First-principles data

| Formula | Space group | Functional | Result |
|---|---|---|---|
| ZrReTc | Imma | r2SCAN meta-GGA | mass density 12.08 g/cm^3; cohesive energy of the solid 6.85 eV atom⁻¹; N(E<sub>F</sub>) 1.07 per eV per atom |
| ZrNi<sub>4</sub>Rh | F-43m | GGA-PBEsol | formation energy -0.39 eV atom⁻¹ |
| Cs2Nb3Tc3S6 | Pm | r2SCAN meta-GGA | magnetization M 0.00 μB per atom |
| PmPd2Cu3 | Imm2 | r2SCAN meta-GGA | formation energy -0.41 eV atom⁻¹ |
| MnFe<sub>3</sub>SbAs | P4mm | r2SCAN meta-GGA | cell volume per atom 15.6 Å^3/atom |
| K2PdClF3 | P1 | r2SCAN meta-GGA | cell volume per atom 21.0 Å^3/atom |
| CsRbTe2 | P-6m2 | r2SCAN meta-GGA | mass density 3.80 g/cm^3; decomposition energy ΔE<sub>d</sub> (compound minus competing phases) 7 meV/atom; cohesive energy of the solid 2.54 eV atom⁻¹ |
| Sr<sub>3</sub>CrO<sub>5</sub> | P4/mmm | a learned potential | energy of the lowest competing structure from a structure search relative to this crystal (both relaxed with an MLIP only) 31 meV/atom |